Relaxed structures from a DFT study of Ta on Zr's site next to a vacancy of O in ZrO2 (P21/c); on the O site with 3 Zr at 2.05 to 2.16 Å

They can include metastable forms, forms that only their symmetry keeps from distorting, and reference structures, such as a clean host or a free molecule. Many lattices were held, and may come from another functional. Learned potentials proposed many of the starting structures, and made any amorphous part.

A supercell with the defect (95 O, 1 Ta and 47 Zr atoms, charge -3), relaxed in r2SCAN:
143
Lattice="-4.2917 -10.4497 -5.2508 4.2917 -10.4497 5.2508 -11.1685 5.2249 5.2802" pbc="T T T"
Zr -3.411 -10.246 -3.746
O -4.985 -9.113 -2.694
O -4.506 -11.77 -2.45
O -4.479 -6.578 -2.509
O -2.627 -14.779 -1.812
O -7.785 -9.552 -1.799
O -2.623 -9.551 -1.832
O -2.625 -4.364 -1.81
Zr -6.07 -10.664 -1.49
Zr -6.035 -5.431 -1.527
Zr -3.832 -13.28 -1.089
Zr -3.816 -8.062 -1.099
Zr -8.974 -8.045 -1.082
O -2.095 -17.407 -0.805
O -7.272 -12.173 -0.782
O -2.125 -12.152 -0.792
O -12.376 -6.961 -0.764
O -7.252 -6.925 -0.78
O -2.101 -6.95 -0.809
O -0.27 -9.143 -0.175
O -5.404 -14.41 -0.113
O -0.271 -14.404 -0.132
O -10.528 -9.179 -0.098
O -5.399 -9.176 -0.094
O -10.528 -3.971 -0.112
O -0.251 -3.968 -0.1
O -5.358 -3.933 -0.133
O -0.191 -19.583 -0.004
O -10.051 -6.501 0.147
O -4.911 -6.481 0.118
O -4.945 -11.727 0.15
O -3.064 -13.951 0.807
O -8.2 -8.728 0.823
O -3.066 -8.727 0.807
O -13.292 -3.569 0.811
O -8.18 -3.529 0.806
O -3.035 -3.461 0.784
Zr -1.311 -18.111 1.094
Zr -6.532 -12.871 1.121
Zr -1.339 -12.833 1.104
Zr -11.637 -7.616 1.132
Zr -6.481 -7.602 1.124
Zr -1.327 -7.627 1.092
Zr -11.642 -2.404 1.12
Zr -6.47 -2.389 1.106
Zr -1.292 -2.337 1.095
Zr -4.239 -15.465 1.532
Zr 0.909 -15.449 1.511
Zr -9.401 -10.232 1.548
Zr -4.266 -10.233 1.541
Zr -9.392 -5.01 1.544
Zr -4.23 -4.974 1.508
Zr 0.899 -4.997 1.525
Zr -4.246 0.227 1.53
Zr 0.918 -10.255 1.557
O -2.517 -16.553 1.828
O -2.565 -11.355 1.832
O -7.69 -11.345 1.841
O -2.52 -6.102 1.809
O -7.685 -0.905 1.841
O -2.532 -0.876 1.846
O -12.816 -6.124 1.867
O -7.695 -6.139 1.878
O -5.815 -14.336 2.517
O -0.653 -14.322 2.497
O -10.967 -9.118 2.535
O -5.837 -9.102 2.516
O -0.73 -9.093 2.512
O -10.957 -3.896 2.515
O -5.816 -3.883 2.512
O -0.66 -3.86 2.515
O -5.817 1.354 2.521
O -0.244 -11.779 2.747
O -5.341 -6.56 2.738
O -0.186 -6.557 2.737
O -5.343 -17.008 2.762
O -10.5 -11.814 2.766
O -5.36 -11.798 2.771
O -10.487 -6.57 2.776
O -10.496 -1.35 2.767
O -5.346 -1.337 2.756
O -8.642 -14.768 3.42
O -3.469 -14.776 3.432
O -3.496 -9.569 3.427
O 1.632 -9.571 3.442
O -8.624 -4.312 3.446
O -3.47 -4.323 3.414
O -8.614 0.909 3.431
O -8.629 -9.555 3.458
Zr -6.954 -15.898 3.728
Zr -1.779 -10.657 3.734
Zr -1.766 -5.453 3.727
Zr -12.055 -0.214 3.75
Zr -6.926 -0.211 3.74
Zr -12.072 -10.681 3.76
Zr -6.924 -10.688 3.771
Zr -6.924 -5.454 3.795
Zr -12.073 -5.44 3.753
Zr 0.564 -13.235 4.113
Zr 0.473 -8.076 4.136
Zr -9.876 -13.345 4.203
Zr -4.681 -13.289 4.164
Zr -9.835 -8.057 4.196
Zr -4.706 -8.063 4.165
Zr -9.838 -2.834 4.173
Zr -4.689 -2.844 4.168
Zr -9.86 2.402 4.195
O 2.281 -12.12 4.423
O -2.942 -6.961 4.437
O -8.127 -12.176 4.483
O -2.967 -12.168 4.468
O -8.161 -6.904 4.515
O -8.121 -1.699 4.482
O -6.193 -9.254 5.132
O -1.098 -9.184 5.143
O -6.278 -3.917 5.145
O -5.701 -6.536 5.329
O -5.765 -11.764 5.403
O -10.926 -11.7 5.392
O -0.609 -11.709 5.374
O -10.95 -6.51 5.392
O -0.619 -6.489 5.376
O -10.929 -1.259 5.393
O -5.78 -1.26 5.39
O -10.793 3.832 5.555
O -9.123 -8.701 6.1
O -3.888 -8.746 6.056
O 1.219 -8.707 6.078
O -9.108 -3.454 6.084
O -3.947 -3.519 6.055
O -9.021 1.668 6.078
Zr -2.206 -7.604 6.363
Zr -7.363 -2.388 6.381
Zr -7.411 -7.477 6.461
Zr -5.123 -10.212 6.791
Zr -5.233 -5.06 6.797
O -8.546 -11.352 7.097
O -3.4 -6.128 7.085
O -8.553 -0.891 7.115
O -6.682 -9.129 7.806
O -6.768 -3.894 7.836
O -6.084 -6.572 8.092
Ta -7.972 -5.6 8.415
